Computed values

Q: What does PBEsol give for N1 Nb1 O3 Zr1(100) surface (P21) (10.0 Å film)?
A: The valence band maximum below the vacuum level is 7.0 eV.

Q: What does HSE06+D3(BJ) give for a 2D slab of Pt3 S4 Se4 Sn1 (Cm) (2 layers) (remark: doubtful)?
A: The valence band maximum below the vacuum level is 6.2 eV.

Task: estimate the HSE06@PBE result for the (110) surface of Zn2CdS3 (Cmc21) (5.8 Å film).
Answer: valence band maximum below the vacuum level 6.8 eV

In experiments on SnO2 (P42/mnm), the ionisation energy is 7.9 eV.
Task: estimate the r²SCAN+D3(BJ) result for tin(IV) oxide(001) surface (Pnma) (16.9 Å film).
Answer: valence band maximum below the vacuum level 8.4 eV

Task: estimate the HSE06+D3(BJ) result for a 2D slab of I1 Sc1 Te1 (P3m1) (1 layer) (remark: doubtful).
Answer: valence band maximum below the vacuum level 5.5 eV

Q: What does HISS give for the (010) surface of Na2CN2 (C2/m) (4.9 Å film)?
A: The valence band maximum below the vacuum level is 5.4 eV.

Task: estimate the r2SCAN result for Mg2 Pb2 S5 Sn1(11-20) surface (R3m) (3.9 Å film).
Answer: valence band maximum below the vacuum level 5.3 eV

Task: estimate the HSE06 result for a 2D slab of S5 Sn1 Te1 W2 (Cm) (2 layers) (remark: doubtful).
Answer: valence band maximum below the vacuum level 6.1 eV

Task: estimate the r2SCAN result for K1 Sc1 Se2(11-20) surface (R-3m) (9.9 Å film).
Answer: valence band maximum below the vacuum level 4.6 eV

Q: What does HSE06 give for H4 K2 Pt1(100) surface (P42/mnm) (8.3 Å film)?
A: The valence band maximum below the vacuum level is 5.5 eV.

Task: estimate the HSE12s+SOC result for Ca2 Sr1 Te3(11-20) surface (P-3m1) (13.6 Å film).
Answer: valence band maximum below the vacuum level 4.6 eV

Q: What does r²SCAN+D3(BJ) give for a 2D slab of B1 O3 Sb1 (P-1) (1 layer)?
A: The valence band maximum below the vacuum level is 6.1 eV.

Task: estimate the r2SCAN result for dimagnesium tricarbide(001) surface (Pnnm) (7.4 Å film).
Answer: valence band maximum below the vacuum level 3.8 eV

Task: estimate the HSE06 result for Al1 O3 Si1(10-10) surface (P-31m) (8.2 Å film).
Answer: valence band maximum below the vacuum level 6.7 eV

Q: What does HSEsol give for a 2D slab of titanium(IV) selenide?
A: The valence band maximum below the vacuum level is 5.4 eV.

Q: What does TPSS give for a 2D slab of At2 Cd1 (P-3m1) (1 layer)?
A: The valence band maximum below the vacuum level is 5.8 eV.